tetragonal Mg4PdGa3 in P4/mmm | r2SCAN | product of resistivity and electron mean free path along the least favourable axis 10.3 ×10⁻¹⁶ Ω m²
tetragonal Y4Pt3Ga16 in P4/mmm | r2SCAN | product of resistivity and electron mean free path along the least favourable axis 58.8 ×10⁻¹⁶ Ω m²
tetragonal ScFeRuSi2 in I-4m2 | r2SCAN | product of resistivity and electron mean free path along the least favourable axis 22.9 ×10⁻¹⁶ Ω m²
tetragonal Ti4WPd3 in P4/mmm | r2SCAN | product of resistivity and electron mean free path along the least favourable axis 23.0 ×10⁻¹⁶ Ω m²
hexagonal Fe3Zn4 in P63/m | r2SCAN | product of resistivity and electron mean free path along the least favourable axis 43.0 ×10⁻¹⁶ Ω m²
Sc6CoAl2 in P-62m | r2SCAN | product of resistivity and electron mean free path along the least favourable axis 54.9 ×10⁻¹⁶ Ω m² | transport spin polarization P_t 17 %
tetragonal Pd5Pt4Au in P4/mmm | r2SCAN | product of resistivity and electron mean free path along the least favourable axis 11.7 ×10⁻¹⁶ Ω m² | transport spin polarization P_t 10 %
Sc2ZrCu3 in P4/mmm | r2SCAN | product of resistivity and electron mean free path along the least favourable axis 23.9 ×10⁻¹⁶ Ω m²
RhCu2 in Cm | r2SCAN | product of resistivity and electron mean free path along the least favourable axis 34.6 ×10⁻¹⁶ Ω m²
FePtO4 in Cmmm | r2SCAN+U | product of resistivity and electron mean free path along the least favourable axis 47.5 ×10⁻¹⁶ Ω m²
orthorhombic ScMnPdPt in Pmmm | r2SCAN | product of resistivity and electron mean free path along the least favourable axis 21.6 ×10⁻¹⁶ Ω m²
RbHg2F8 in C2/m | r2SCAN+rVV10 | product of resistivity and electron mean free path along the least favourable axis 447 ×10⁻¹⁶ Ω m² | transport spin polarization P_t 100 %